Calculated properties

r2SCAN+rVV10 predicts that rhombohedral Na2HfO6H6 (space group #148) has a density of 3.84 g/cm³, an energy above competing phases of 11 meV/atom and a cohesive energy of 4.47 eV/atom.
r2SCAN+U predicts that tetragonal NiSr2O3Cl (space group #129) has a density of 4.89 g/cm³, an energy above competing phases of 15 meV/atom and a states at Fermi level of 0.19 per eV per atom.